PBEsol gives HgZnBeCdTe₄ (I-4) a transverse speed of sound in a polycrystal of 1.816 km/s and an elastic Debye temperature of 196.4 K.
PBEsol gives the (10-10) surface of Sr2RhGa6 (P-3m1) (10.4 Å film) a surface energy of 0.65 J/m2.
SOGGA predicts that the (100) surface of Bi₂Zn₂Ba (I4/mmm) (d_slab = 5.0 Å) has a work function of 3.82 eV.
r²SCAN gives Ga₄AuZn₃Mg₂Sr₂ (Cm) a mean distance from Zn to its 3 nearest neighbours of 2.530 Å and a mean distance from Au to its 3 nearest neighbours of 2.574 Å.
r²SCAN gives the (100) surface of Ga₇Zr₃ (C2/m) (d_slab = 15.0 Å) a surface energy of 1.39 J/m2.
HSE06 predicts that N-site Se (Se_N) in Ge₂N₂O (Cmc2₁) (sublattice concentration 1/16) has a calculated widest gap near the Fermi level of 3.299 eV and a calculated gap between filled and empty levels of 0.000 eV.
PBEsol gives AlPt₂ (Pnma) a density of states within about 0.4 eV of the Fermi level of 0.368 states/eV per atom.
r²SCAN predicts that Si-site Ga (Ga_Si) (site 2 of 2) in Hf₃Si₃N₈ (C2) (sublattice concentration 1/6) has a calculated widest gap near the Fermi level of 2.177 eV and a calculated gap between filled and empty levels of 0.000 eV.
HSE03 gives Mo₂Ta₂SSe₆I (Cm) (middle dopant pair) (remark: doubtful: it includes the strain energy of another functional's geometry) an interaction energy of the pair (negative for attraction) of 0.188 eV.
LDA predicts that In₆NiCuPd₄ (I4/mmm) (remark: doubtful: it includes the strain energy of another functional's geometry) has an energy of mixing from Pd2CuIn3 and Pd2NiIn3 in the P4/mmm structure of -0.738 meV/atom.
DD-r²SCANH predicts that O-site P (P_O) in ScOF (P4₁2₁2) (sublattice concentration 1/16) has a calculated widest gap near the Fermi level of 3.619 eV, a calculated gap between filled and empty levels of 3.619 eV, a net spin moment of the cell of 1 μB and a largest spin moment on one atom of 0.497 μB.
r²SCAN gives neutral interstitial Li (Liᵢ) in AlGa₃P₂As₂ (Pm) (simulation box of 32 atoms) a largest shift of a host atom of 0.063 Å.
r²SCAN+D3(BJ)-ATM gives N-site Si (Si_N) in Zr₂N₂Se (P6₃/mmc) (sublattice concentration 1/16) (remark: doubtful: the moment doesn't fit the electron count, so bands are partly filled on this k-mesh) a net spin moment of the cell of 0.778 μB and a largest spin moment on one atom of 0.159 μB.
r²SCAN+rVV10 gives the (110) surface of WO2 (Fm-3m) (3.5 Å film) (remark: doubtful: it includes the strain energy of another functional's geometry) a surface energy of 1.28 J/m2.
PET-OMat-S (machine-learned potential) gives InBaGe (P3m1) an energy of formation of -0.46 eV/atom.
SevenNet-l3i5 (machine-learned potential) predicts that the (110) surface of BSi₂P (I-42d) (d_slab = 15.8 Å) has a surface energy of 1.29 J/m2.
BEEF-vdW gives Sr₂TeH₂ (C2/m) (remark: doubtful) a mean electron mass of 0.40 m_e.
r²SCAN predicts that the (110) surface of Ru₅CrSi₄ (P4/mmm) (d_slab = 8.2 Å) (remark: not the ground state) has a work function of 4.82 eV.
r²SCAN+rVV10 gives a neutral Cd-on-As antisite (Cd_As) (8-fold site) in Cd₂Mg₂CsAs₃ (Pmmm) (simulation box of 32 atoms) a calculated gap between filled and empty levels of 0.000 eV.
r²SCAN gives the (110) surface of Pd₄MnTi₃ (P4/mmm) (d_slab = 8.7 Å) a surface energy of 1.95 J/m2.
vdW-DF2 gives CoWTi₂ (Cmmm) a volume of 15.5 Å³/atom.
r²SCAN+rVV10 gives Mn₂SSe₂ (R-3m) a net moment of 1.60 μB/atom.
HSE06 gives the (001) surface of CdSe (P4₂/mnm) (d_slab = 10.8 Å) a mean distance to the nearest neighbour of 2.590 Å, a distance between the film's outermost nuclei of 9.053 Å and a shortest distance between two atoms of 2.556 Å.
PET-OMat-S (machine-learned potential) gives BiSn₅Mg₆ (Immm) a lowest optical phonon at the zone centre (negative if imaginary) of 31.62 cm⁻¹.